Simulation summary

compound  symmetry  theory  total magnetic moment per atom [μ_B/atom]
KOsCa2O6  Fm-3m  DFT-r2SCAN  0.10